Zr7CN6 (No. 12), neutral vacant N site (site 1 of 3), 42-atom supercell, elemental reference states by PET-OMat-S (machine-learned potential) -> defect formation energy 3.3 eV
rubidium calcium cadmium fluoride Rb2CaCdF6 (No. 225), neutral Ca interstitial, 40-atom supercell, elemental reference states by DFT (PBEsol) -> defect formation energy 3.1 eV
ScSbSeTe2 (No. 12), neutral vacant Te site (next to 3 Sb), 30-atom supercell, elemental reference states by SevenNet-l3i5 (machine-learned potential) (remark: doubtful: it includes the strain energy of another functional's geometry) -> defect formation energy 0.9 eV
Pb3S2Se (Cm), neutral S-on-Pb antisite (site 6 of 6), 36-atom cell, from the pure elements by PET-OMAD-S (machine-learned potential) -> defect formation energy 2.0 eV
In4Ga4Se7Te (No. 1), neutral Te-on-In antisite defect (site 4 of 4), 32-atom supercell, elemental reference states by MACE-MPA-0+D3(BJ) (machine-learned potential) -> defect formation energy 1.9 eV
intermetallic Y2Au3AgGa4 (No. 115), neutral vacant Au site (5-fold site), 30-atom supercell, elemental reference states by rMS-RPBEl (remark: doubtful: it includes the strain energy of another functional's geometry) -> defect formation energy 1.6 eV
hafnium zirconium tin sulfide HfZrSn2S8 (No. 12), neutral vacant S site (next to 2 Sn and 1 Zr), 24-atom supercell, elemental reference states by r2SCAN meta-GGA -> defect formation energy 1.8 eV
intermetallic Sr2Pd4Zn3Al (No. 115), neutral vacant Pd site (site 1 of 3), 30-atom supercell, elemental reference states by HSE06 hybrid DFT (remark: doubtful: it includes the strain energy of another functional's geometry) -> defect formation energy 1.6 eV
indium aluminum arsenide In5AlAs6 (No. 2), neutral As-on-Al antisite defect, 48-atom supercell, elemental reference states by r2SCAN meta-GGA -> defect formation energy 0.9 eV
Al2AsSb (Pm), neutral Al vacancy (site 3 of 6), 24-atom cell, from the pure elements by revTPSS (remark: doubtful: it includes the strain energy of another functional's geometry) -> defect formation energy 2.3 eV
intermetallic Nb5Cr4Al (No. 123), neutral vacant Cr site (site 1 of 2), 40-atom supercell, elemental reference states by DFT (PBEsol) -> defect formation energy 2.0 eV
intermetallic MgYAu4Al2 (No. 166), neutral vacant Mg site, 32-atom supercell, elemental reference states by DFT (PBEsol) -> defect formation energy 1.0 eV